First-principles data

NaMoAsS (R3m); derived from AFQMC on cohesion (with the RPA's size correction); correlation contribution to the cohesive energy: 3.24 eV per atom
tetragonal rubidium silver molybdenum sulfide (RbAgMoS4) (I-4, No. 82); derived from AFQMC on cohesion (with the RPA's size correction); correlation contribution to the cohesive energy: 2.42 eV per atom
rhombohedral AuGeP (R3m, No. 160); derived from AFQMC on cohesion (with the RPA's size correction); correlation contribution to the cohesive energy: 2.06 eV per atom
tetragonal radium bismuth oxide (RaBiO3) (I4/m, No. 87); derived from AFQMC on cohesion (with the RPA's size correction); correlation contribution to the cohesive energy: 2.49 eV per atom
Cu2SiS3 (Imm2); derived from AFQMC on cohesion (with the RPA's size correction); correlation contribution to the cohesive energy: 1.95 eV per atom
tetragonal AgIn2AsS2 (I-4m2, No. 119); derived from AFQMC on cohesion (with the RPA's size correction); correlation contribution to the cohesive energy: 1.53 eV per atom
trigonal BaGeTeO6 (P312, No. 149); derived from AFQMC on cohesion (with the RPA's size correction); correlation contribution to the cohesive energy: 2.27 eV per atom
rhombohedral zinc orthotellurate (R3, No. 146); derived from AFQMC on cohesion (with the RPA's size correction); correlation contribution to the cohesive energy: 1.91 eV per atom
zinc-blende GaAs (F-43m); derived from AFQMC on cohesion (with the RPA's size correction); correlation contribution to the cohesive energy: 1.65 eV per atom